When Ca2Au3Ge in Pmm2 is calculated with DFT-r2SCAN, the elastic modulus c44 is 20.7 GPa, the elastic modulus c55 is 26.6 GPa and the elastic modulus c66 is 26.3 GPa.
When LaTiNbO6 in C2 is calculated with DFT-r2SCAN, the elastic modulus c46 is -8.2 GPa.
We ran DFT-r2SCAN on Ti3C2 in Fddd and found that its elastic modulus c44 is 139 GPa, its elastic modulus c55 is 118 GPa and its elastic modulus c66 is 142 GPa.
We ran DFT-r2SCAN on Sr2Pd2Al3 in C2/m and found that its elastic modulus c11 is 92.7 GPa, its elastic modulus c12 is 39.1 GPa, its elastic modulus c13 is 29.0 GPa, its elastic modulus c22 is 121 GPa, its elastic modulus c23 is 56.8 GPa and its elastic modulus c33 is 127 GPa.
We ran DFT-r2SCAN on Ni5IrCu2 in Immm and found that its elastic modulus c44 is 133 GPa, its elastic modulus c55 is 133 GPa and its elastic modulus c66 is 53.4 GPa.
We ran DFT-r2SCAN on La2Rh3Sn5 in Ibam and found that its elastic modulus c44 is 55.4 GPa, its elastic modulus c55 is 32.0 GPa and its elastic modulus c66 is 42.6 GPa.
When CaRuRh2Ga4 in R-3m is calculated with DFT-r2SCAN, the elastic modulus c11 is 234 GPa, the elastic modulus c12 is 100 GPa, the elastic modulus c13 is 52.7 GPa, the elastic modulus c33 is 120 GPa, the elastic modulus c44 is 54.6 GPa and the elastic modulus c14 is -24.7 GPa.
We ran DFT-r2SCAN on DyFeB4 in Pbam and found that its elastic modulus c44 is 173 GPa, its elastic modulus c55 is 178 GPa and its elastic modulus c66 is 229 GPa.